harmonic transition-state theory on RPBE//rev-vdW-DF2 predicts that the reaction Rh(CH2CHCHCH2)(Cp)* → Rh(CH2CHCHCH)(Cp)* + H* on Rh(111) precovered with 12.7 H per nm² (1.57 nm² cell) (remark: an adsorbate's ring lies on the surface, and has nearly left its metal; an adsorbed state may be short-lived; may be too fast, as any rise to the separated fragments isn't counted; the reactant is unbound in this method, so this means little) has a log10 of the forward rate constant in s⁻¹ (200 °C) of 0.5, a log10 of the forward rate constant in s⁻¹ (300 °C) of 2.6 and a log10 of the forward rate constant in s⁻¹ (400 °C) of 4.2.
harmonic transition-state theory on rev-vdW-DF2 gives (CH3)2NNH2* → N(CH3)2* + NH2* on CH2CHCH2-precovered Ir(111) (2.9 CH2CHCH2/nm²) (1.03 nm² cell) (remark: this method missed its lab check on clean surfaces' barriers; the layer rearranges into a higher form than its reference, and a lower one may exist; may be too fast, as any rise to the separated fragments isn't counted) a log10 of the forward rate constant in s⁻¹ (200 °C) of 11.2, a log10 of the forward rate constant in s⁻¹ (300 °C) of 11.5 and a log10 of the forward rate constant in s⁻¹ (400 °C) of 11.7.
harmonic transition-state theory on r2SCAN+rVV10//rev-vdW-DF2 gives the reaction Zr(C2H4)Cl3* → ZrCl3* + C2H4* on Al-terminated D0₂₃-ZrAl3(110) (remark: the same calculation in rev-vdW-DF2 missed its lab check on barriers) a log10 of the forward rate constant in s⁻¹ (200 °C) of 0.3, a log10 of the forward rate constant in s⁻¹ (300 °C) of 2.5, a log10 of the forward rate constant in s⁻¹ (400 °C) of 4.2 and a log10 of the backward rate constant in s⁻¹ (300 °C, per site at unit coverages) of 8.0.
harmonic transition-state theory on rev-vdW-DF2 predicts that the reaction SiF3CH3* → SiF2CH3* + F* on Si-terminated Mo5Si3(110) (remark: this method missed its lab check on barriers) has a log10 of the forward rate constant in s⁻¹ (200 °C) of 1.4, a log10 of the forward rate constant in s⁻¹ (300 °C) of 3.1, a log10 of the forward rate constant in s⁻¹ (400 °C) of 4.4, a log10 of the backward rate constant in s⁻¹ (300 °C, per site at unit coverages) of 2.6 and a log10 of the reaction probability per collision from the gas (300 °C) of -9.9.
harmonic transition-state theory on rev-vdW-DF2 gives the reaction Al(Me-amd)(C2H5)2* → Al(Me-amd)(C2H5)* + C2H5* on Al/Cu-terminated θ-CuAl2(101) (Me-amd: N,N'-dimethylacetamidinate) (remark: this method missed its lab check on barriers) a log10 of the forward rate constant in s⁻¹ (200 °C) of 9.3, a log10 of the forward rate constant in s⁻¹ (300 °C) of 9.8, a log10 of the forward rate constant in s⁻¹ (400 °C) of 10.2, a log10 of the backward rate constant in s⁻¹ (300 °C, per site at unit coverages) of 6.6 and a log10 of the reaction probability per collision from the gas (300 °C) of 0.0.
harmonic transition-state theory on r2SCAN+rVV10//rev-vdW-DF2 predicts that the reaction SiH3N(CH3)2* → N(CH3)2* + SiH3* on Ni-terminated δ-Ni2Si(100) (axes b < a < c) precovered with 13.4 Si per nm² (1.05 nm² cell) (remark: the same calculation in rev-vdW-DF2 missed its lab check on clean surfaces' barriers; the surface itself rearranges; may be too fast, as any rise to the separated fragments isn't counted) has a log10 of the forward rate constant in s⁻¹ (200 °C) of 7.4, a log10 of the forward rate constant in s⁻¹ (300 °C) of 8.3, a log10 of the forward rate constant in s⁻¹ (400 °C) of 8.9 and a log10 of the reaction probability per collision from the gas (300 °C) of -0.1.
harmonic transition-state theory on optB88-vdW//rev-vdW-DF2 gives the reaction SiHCl3* → SiCl3* + H* on Co/Si-terminated CoSi(100) precovered with 13.7 Si per nm² (1.17 nm² cell) (remark: the same calculation in rev-vdW-DF2 missed its lab check on clean surfaces' barriers; may be too fast, as any rise to the separated fragments isn't counted) a log10 of the forward rate constant in s⁻¹ (200 °C) of 5.5, a log10 of the forward rate constant in s⁻¹ (300 °C) of 6.7, a log10 of the forward rate constant in s⁻¹ (400 °C) of 7.6 and a log10 of the reaction probability per collision from the gas (300 °C) of -4.7.
harmonic transition-state theory on r2SCAN+rVV10//rev-vdW-DF2 gives SiIOCH3(ads) → CH3O(ads) + SiI(ads) on ZrSi2(021) (Si termination, axis order c < a < b) (remark: the same calculation in rev-vdW-DF2 missed its lab check on barriers) a log10 of the forward rate constant in s⁻¹ (200 °C) of 4.1, a log10 of the forward rate constant in s⁻¹ (300 °C) of 5.5, a log10 of the forward rate constant in s⁻¹ (400 °C) of 6.4 and a log10 of the backward rate constant in s⁻¹ (300 °C, per site at unit coverages) of -1.2.
harmonic transition-state theory on rev-vdW-DF2 gives the reaction Co(cyclo[C(CHCH3)CHCHCHCH])(EtCp)* → Co(EtCp)* + cyclo[C(CHCH3)CHCHCHCH]* on Co(0001) (remark: this method missed its lab check on barriers; an adsorbate's ring lies on the surface, and has nearly left its metal) a log10 of the forward rate constant in s⁻¹ (200 °C) of 1.9, a log10 of the forward rate constant in s⁻¹ (300 °C) of 3.8 and a log10 of the forward rate constant in s⁻¹ (400 °C) of 5.2.
harmonic transition-state theory on r2SCAN+rVV10//rev-vdW-DF2 gives the reaction cyclo[CH2CH2CH2CHCH2CH2CHCH]* → cod* + H* on Al/Cu-terminated η2-CuAl(001) (axes b < c < a) (cod: 1,5-cyclooctadiene) (remark: the same calculation in rev-vdW-DF2 missed its lab check on barriers) a log10 of the forward rate constant in s⁻¹ (200 °C) of -1.1, a log10 of the forward rate constant in s⁻¹ (300 °C) of 1.6, a log10 of the forward rate constant in s⁻¹ (400 °C) of 3.5 and a log10 of the backward rate constant in s⁻¹ (300 °C, per site at unit coverages) of 3.9.
harmonic transition-state theory on RPBE//rev-vdW-DF2 predicts that the reaction Co(Me-amd)2* + H* → Co(Me-amd)* + HMe-amd* on Co/Si-terminated CoSi2(110) (HMe-amd: N,N'-dimethylacetamidine, Me-amd: N,N'-dimethylacetamidinate) (remark: the saddle is only one stage's, and another may be higher; DFT didn't follow the whole path) has a log10 of the forward rate constant in s⁻¹ (200 °C, per site at unit coverages) of 2.8, a log10 of the forward rate constant in s⁻¹ (300 °C, per site at unit coverages) of 4.7, a log10 of the forward rate constant in s⁻¹ (400 °C, per site at unit coverages) of 6.0 and a log10 of the backward rate constant in s⁻¹ (300 °C, per site at unit coverages) of -19.8.
harmonic transition-state theory on RPBE//rev-vdW-DF2 gives CH3CH2OH(ads) → CH2CH2OH(ads) + H(ads) on Ru(0001) at a CH3 precoverage of 5.9 nm⁻² (1.02 nm² cell) (remark: the reactant is unbound in this method, so this means little) a log10 of the forward rate constant in s⁻¹ (200 °C) of 0.1, a log10 of the forward rate constant in s⁻¹ (300 °C) of 2.1 and a log10 of the forward rate constant in s⁻¹ (400 °C) of 3.6.
harmonic transition-state theory on r2SCAN+rVV10//rev-vdW-DF2 predicts that *AlFI2 → *AlFI + *I on NiAl(100) (Al-terminated) (remark: the same calculation in rev-vdW-DF2 missed its lab check on barriers; no saddle, as the path falls straight to the products) has a log10 of the forward rate constant in s⁻¹ (200 °C) of 13.0, a log10 of the forward rate constant in s⁻¹ (300 °C) of 13.1, a log10 of the forward rate constant in s⁻¹ (400 °C) of 13.1, a log10 of the backward rate constant in s⁻¹ (300 °C, per site at unit coverages) of 11.4 and a log10 of the reaction probability per collision from the gas (300 °C) of 0.0.
harmonic transition-state theory on RPBE//rev-vdW-DF2 gives the reaction Si2H6* → 2 SiH3* on Ni/Si-terminated NiSi(111) precovered with 6.9 Cl per nm² (1.16 nm² cell) (remark: the surface itself rearranges; the layer rearranges into a higher form than its reference, and a lower one may exist; only an estimate, as no saddle converged; the reactant is unbound in this method, so this means little) a log10 of the forward rate constant in s⁻¹ (200 °C) of -5.5, a log10 of the forward rate constant in s⁻¹ (300 °C) of -2.5 and a log10 of the forward rate constant in s⁻¹ (400 °C) of -0.4.
harmonic transition-state theory on r2SCAN+rVV10//rev-vdW-DF2 predicts that SiCl4* → SiCl3* + Cl* on Si-terminated tetragonal MoSi2(112) with 8.1 Cl/nm² preadsorbed (1.24 nm² cell) (remark: the same calculation in rev-vdW-DF2 missed its lab check on clean surfaces' barriers; the surface itself rearranges; the layer has a lower arrangement that the search missed; the saddle has no imaginary mode on a rigid slab; the layer rearranges into a higher form than its reference, and a lower one may exist; may include a further rebuilding of the surface; the saddle is mainly another motion than the bond's breaking; may be too fast, as any rise to the separated fragments isn't counted) has a log10 of the forward rate constant in s⁻¹ (200 °C) of -17.1, a log10 of the forward rate constant in s⁻¹ (300 °C) of -12.0 and a log10 of the forward rate constant in s⁻¹ (400 °C) of -8.4.
harmonic transition-state theory on r2SCAN+rVV10//rev-vdW-DF2 predicts that *AlCl2F → *AlCl2 + *F on Ni2Al3(10-11) (Al-terminated) (remark: the same calculation in rev-vdW-DF2 missed its lab check on barriers) has a log10 of the forward rate constant in s⁻¹ (200 °C) of 5.7, a log10 of the forward rate constant in s⁻¹ (300 °C) of 7.0, a log10 of the forward rate constant in s⁻¹ (400 °C) of 8.0, a log10 of the backward rate constant in s⁻¹ (300 °C, per site at unit coverages) of 10.6 and a log10 of the reaction probability per collision from the gas (300 °C) of 0.0.
harmonic transition-state theory on optB88-vdW//rev-vdW-DF2 gives the reaction MoCp2Cl2* → Mo(cyclo[CCHCHCHCH])CpCl2* + H* on Mo(110) precovered with 11.4 Si per nm² (1.75 nm² cell) (remark: the same calculation in rev-vdW-DF2 missed its lab check on clean surfaces' barriers; the surface itself rearranges; may be too fast, as any rise to the separated fragments isn't counted) a log10 of the forward rate constant in s⁻¹ (200 °C) of 3.4, a log10 of the forward rate constant in s⁻¹ (300 °C) of 5.0, a log10 of the forward rate constant in s⁻¹ (400 °C) of 6.2 and a log10 of the reaction probability per collision from the gas (300 °C) of -2.4.
harmonic transition-state theory on r2SCAN+rVV10//rev-vdW-DF2 predicts that SiCl4* dissociation into SiCl3* and Cl* on the Si-terminated (112) surface of tetragonal WSi2 with 7.2 preadsorbed N atoms per nm² (1.24 nm² cell) (remark: the same calculation in rev-vdW-DF2 missed its lab check on clean surfaces' barriers; the surface itself rearranges; the barrier may be too high, as the path starts above the reactants' lowest state; the saddle has no imaginary mode on a rigid slab; the layer rearranges into a higher form than its reference, and a lower one may exist) has a log10 of the forward rate constant in s⁻¹ (200 °C) of -4.3, a log10 of the forward rate constant in s⁻¹ (300 °C) of -1.4, a log10 of the forward rate constant in s⁻¹ (400 °C) of 0.7 and a log10 of the backward rate constant in s⁻¹ (300 °C, per site at unit coverages) of -12.5.
harmonic transition-state theory on r2SCAN+rVV10//rev-vdW-DF2 gives the reaction Hf(N(CH3)2)3(NH3)(Cp)* → Hf(HN(CH3)2)(N(CH3)2)2(NH2)(Cp)* on Hf/N-terminated HfN(100) (remark: the same calculation in rev-vdW-DF2 missed its lab check on barriers; a much lower path may exist) a log10 of the forward rate constant in s⁻¹ (200 °C) of -5.3, a log10 of the forward rate constant in s⁻¹ (300 °C) of -2.1, a log10 of the forward rate constant in s⁻¹ (400 °C) of 0.2 and a log10 of the backward rate constant in s⁻¹ (300 °C) of -9.8.
harmonic transition-state theory on rev-vdW-DF2 predicts that SiHCl3* → SiHCl2* + Cl* on I-precovered, Si-terminated Mo3Si(110) (5.9 I/nm²) (1.35 nm² cell) (remark: this method missed its lab check on clean surfaces' barriers; the layer rearranges into a higher form than its reference, and a lower one may exist; only an estimate, as no saddle converged) has a log10 of the forward rate constant in s⁻¹ (200 °C) of -9.0, a log10 of the forward rate constant in s⁻¹ (300 °C) of -5.5, a log10 of the forward rate constant in s⁻¹ (400 °C) of -3.0 and a log10 of the reaction probability per collision from the gas (300 °C, if the layer doesn't block it) of -19.2.
harmonic transition-state theory on r2SCAN+rVV10//rev-vdW-DF2 gives bond cleavage in TiBr4* giving TiBr3* + Br* on Si-terminated C54-TiSi2(111) after preadsorption of 17.6 H atoms nm⁻² (1.36 nm² cell) (remark: the same calculation in rev-vdW-DF2 missed its lab check on clean surfaces' barriers; the surface itself rearranges; an adsorbed state may be short-lived; the layer has a lower arrangement that the search missed; the search may have missed a lower arrangement of the layer; may include a further rebuilding of the surface; may be too fast, as any rise to the separated fragments isn't counted) a log10 of the forward rate constant in s⁻¹ (200 °C) of 4.8, a log10 of the forward rate constant in s⁻¹ (300 °C) of 6.2 and a log10 of the forward rate constant in s⁻¹ (400 °C) of 7.1.
harmonic transition-state theory on RPBE//rev-vdW-DF2 predicts that the reaction CH3NC(CH3)O* + O* → CH3C(O)NCH2* + OH* on Ni(111) (remark: the program warned about an electronic state) has a log10 of the forward rate constant in s⁻¹ (200 °C, per site at unit coverages) of -2.6, a log10 of the forward rate constant in s⁻¹ (300 °C, per site at unit coverages) of 0.0, a log10 of the forward rate constant in s⁻¹ (400 °C, per site at unit coverages) of 1.8 and a log10 of the backward rate constant in s⁻¹ (300 °C, per site at unit coverages) of 4.4.
harmonic transition-state theory on r2SCAN+rVV10//rev-vdW-DF2 gives CH3CO* → CH2CO* + H* on Pt(111) (remark: the same calculation in rev-vdW-DF2 missed its lab check on barriers) a log10 of the forward rate constant in s⁻¹ (200 °C) of 3.8, a log10 of the forward rate constant in s⁻¹ (300 °C) of 5.4, a log10 of the forward rate constant in s⁻¹ (400 °C) of 6.6 and a log10 of the backward rate constant in s⁻¹ (300 °C, per site at unit coverages) of 4.1.
harmonic transition-state theory on rev-vdW-DF2 predicts that the fragmentation Ta(CH3OH)(CH3O)3(NH)(a) → Ta(CH3O)3(NH)(a) + CH3OH(a) on (10-11)-oriented ε-TaN with nitrogen termination (remark: this method missed its lab check on barriers) has a log10 of the forward rate constant in s⁻¹ (200 °C) of 10.1, a log10 of the forward rate constant in s⁻¹ (300 °C) of 10.7, a log10 of the forward rate constant in s⁻¹ (400 °C) of 11.0 and a log10 of the backward rate constant in s⁻¹ (300 °C, per site at unit coverages) of 1.7.
harmonic transition-state theory on RPBE//rev-vdW-DF2 gives Ir(CH2CHCH2)* ⟶ Ir(CH2CHCH)* + H* on a 15.3 nm⁻² Si-precovered, Si-terminated IrSi(011) surface (b < a < c) (1.57 nm² cell) (remark: the surface itself rearranges; an adsorbed state may be short-lived; the layer is metastable) a log10 of the forward rate constant in s⁻¹ (200 °C) of -11.4, a log10 of the forward rate constant in s⁻¹ (300 °C) of -7.1 and a log10 of the forward rate constant in s⁻¹ (400 °C) of -4.1.
harmonic transition-state theory on r2SCAN+rVV10//rev-vdW-DF2 gives the surface reaction CH2C(C)CH2_ads → CH2C(C)CH_ads + H_ads on RuAl(110), Al/Ru termination (remark: the same calculation in rev-vdW-DF2 missed its lab check on barriers; the slab's lower magnetic state isn't used) a log10 of the forward rate constant in s⁻¹ (200 °C) of 7.5, a log10 of the forward rate constant in s⁻¹ (300 °C) of 8.4, a log10 of the forward rate constant in s⁻¹ (400 °C) of 9.1 and a log10 of the backward rate constant in s⁻¹ (300 °C, per site at unit coverages) of 6.0.